Calculations on a surface Al atom (bonded to 3 O, and to C of the adsorbate; 0.7 Å above the adsorbate-free surface's top heavy atom) beside reacted SiMe3F (split into C2H6FSi (on Al and O) and CH3 (on Al)) on bare alpha-Al2O3 (0001) (coverage 0.73 per nm²) with HSE06 ΔSCF on r²SCAN+rVV10 geometries (remark: its lab check passed, but had no case like this; other products may be lower) yield an Al 2p3/2 relative binding energy (substrate line set to zero) of -0.59 eV.